Simulation summary

At the r²SCAN+rVV10 level, a (112̄)-oriented Ag₂TeS₂ surface [C2/m, monoclinic] shows a specific surface energy of 0.3 J/m^2.
At the r²SCAN level, strontium iron antimonide (SrFe₄Sb₁₂) [Im3̄, cubic] (without spin polarization) shows a crystallographic density Dx of 7.67 g/cm³, a cohesive energy per atom of 3.06 eV per atom and an electronic DOS g(EF) of 1.245 per eV per atom.